Within rev-vdW-DF2, a two-dimensional structure of ordered WS$_{0.5}$Te$_{1.5}$ (Pm, monoclinic) (2 layers thick) (remark: doubtful) is found to have a vacuum work function of 4.5 eV.

The (110) facet of Sc$_{6}$S$_{5}$ (C2/m, monoclinic) (d$_{slab}$ = 10.3 Å) was studied in LDA, where its vacuum work function equals 3.1 eV.

Within optB88-vdW, the (311) surface of PtGe2 (Fm-3m) (9.0 Å film) is found to have a vacuum work function of 4.8 eV.

The (100) facet of HfZrAg (I4mm, tetragonal) (d$_{slab}$ = 8.0 Å) was studied in LDA, where its vacuum work function equals 3.7 eV.

The (001) facet of Sc$_{3}$Se$_{2}$S (Immm, orthorhombic) (d$_{slab}$ = 17.1 Å) was studied in MS-B86bl, where its vacuum work function equals 2.9 eV.

A thin film exposing the (100) face of TaVMo (thickness: approx. 8 Å, indexing: ordered cell, substitution: Ti for outermost V) was studied in HSE06, where its vacuum work function equals 3.7 eV.

A thin film exposing the (001) face of SrCa$_{4}$Au$_{2}$ (thickness: approx. 8 Å, indexing: ordered cell, substitution: Ba for outermost Ca) was studied in PBEsol, where its vacuum work function equals 2.3 eV.

The (11-20) surface of Co2NiCu (P3m1) (4.9 Å film) was studied in PBEsol, where its vacuum work function equals 4.6 eV.

Within r2SCAN, the (101) facet of Fe$_{2}$PtPdNi$_{2}$ (P4/mmm, tetragonal) (d$_{slab}$ = 10.2 Å) is found to have a vacuum work function of 4.5 eV.

The (001) facet of TaVB$_{3}$ (Cmcm, orthorhombic) (d$_{slab}$ = 7.6 Å) was studied in r2SCAN, where its vacuum work function equals 4.6 eV.

Within HSE06, the (11$\bar{2}$0) facet of MgYRh$_{4}$Sb$_{2}$ (R$\bar{3}$m, rhombohedral) (d$_{slab}$ = 8.9 Å) is found to have a vacuum work function of 4.0 eV.

Within r²SCAN+D4, the (100) facet of AgInBi (Immm, orthorhombic) (d$_{slab}$ = 8.3 Å) is found to have a vacuum work function of 4.1 eV.

Within HSE12s, the (11$\bar{2}$0) facet of YSc$_{2}$S$_{3}$ (P$\bar{3}$m1, trigonal) (d$_{slab}$ = 7.4 Å) is found to have a vacuum work function of 2.9 eV.

Within r2SCAN, the (110) facet of YSc$_{4}$ (I4/m, tetragonal) (d$_{slab}$ = 20.7 Å) is found to have a vacuum work function of 3.1 eV.

A thin film exposing the (10$\bar{1}$0) face of La$_{6}$In$_{2}$Sb (film thickness ~8 Å, plane indexed on the ordered lattice) was studied in r2SCAN, where its vacuum work function equals 3.1 eV.

The (101) facet of Ga$_{2}$SnBi$_{2}$ (I4/mmm, tetragonal) (d$_{slab}$ = 7.5 Å) was studied in PBEsol, where its vacuum work function equals 4.1 eV.

Within r2SCAN, the (100) facet of Co$_{2}$Pt (Pnma, orthorhombic) (d$_{slab}$ = 7.7 Å) is found to have a vacuum work function of 4.6 eV.

Within WC, the (110) facet of Mg$_{3}$HfPd$_{4}$ (P4/mmm, tetragonal) (d$_{slab}$ = 6.9 Å) is found to have a vacuum work function of 3.9 eV.

Within PBEsol, the (110) facet of Ca$_{2}$La$_{3}$Ir$_{2}$ (C2/m, monoclinic) (d$_{slab}$ = 11.2 Å) is found to have a vacuum work function of 2.7 eV.

The (110) facet of HfPtCuIn (F$\bar{4}$3m, cubic) (d$_{slab}$ = 6.8 Å) was studied in HSEsol+SOC, where its vacuum work function equals 4.5 eV.

The (001) facet of Ag$_{6}$Al (C2/m, monoclinic) (d$_{slab}$ = 6.3 Å) was studied in r2SCAN, where its vacuum work function equals 4.1 eV.

A (110) film of VWFe2 (about 8 Å thick) was studied in WC, where its vacuum work function equals 4.5 eV.

The (110) surface of TiRh8 (I4/mmm) (22.8 Å film) was studied in N12, where its vacuum work function equals 4.6 eV.

Within PBEsol, the (100) facet of YAu$_{2}$Ga$_{2}$ (I4/mmm, tetragonal) (d$_{slab}$ = 7.9 Å) is found to have a vacuum work function of 4.2 eV.